DFT results

double perovskite strontium nickel tungstate (space group I4/m), +1% uniaxial strain along [001]
functional: PBEsol
magnetization M: 0.20 μ_B/atom

Hf2GeSiO8 (space group I-4)
functional: PBEsol
ΔH_f: -3.00 eV/atom

Ni2Nb (space group I4/mmm)
functional: LDA
mean atomic volume: 12.5 Å³ per atom

WTa3As4 (space group P-1)
functional: MACE-MPA-0 (machine-learned potential)
ΔH_f: -0.35 eV/atom